Computed values

With PBEsol on r²SCAN geometries, we obtain for one impact of a neutral 25 eV Kr atom on (2×1)-reconstructed silicon (100) surface with one bromine atom bonded to each dimer atom (incident along the normal, aimed at a point 0.1 Å from the highest Si atom, on a line that passes 0.77 Å from Br 2.1 Å above the top and 0.10 Å from Si at the top, slab at 0 K, at the moment of the greatest force on the projectile) (remark: not checked against measurements; one trajectory, not a mean) a P.E. w.r.t. the resting slab and a non-interacting projectile of 10.82 eV. Calculations on one impact of a neutral 50 eV Ar atom on reconstructed amorphous SiO2 with F (incident at 30° from the normal, on a line that passes 1.24 Å from O 2.6 Å below the top and 1.90 Å from Si 4.0 Å below the top, slab at 0 K, at the moment of the greatest force on the projectile) with RPBE on r²SCAN geometries (remark: not checked against measurements; one trajectory, not a mean; a learned potential made the glass) yield a P.E. w.r.t. the resting slab and a non-interacting projectile of 8.29 eV.